Simulation summary

## MgAg2(001) surface [Immm], film thickness 13.3 Å
r2SCAN results
electronic density of states near the Fermi level (within about 0.2 eV): 0.277 states/eV per atom

## TiVSi4 [F222], (110) surface, 8.1 Å film
PBE results
electronic density of states near the Fermi level (within about 0.2 eV): 0.673 states/eV per atom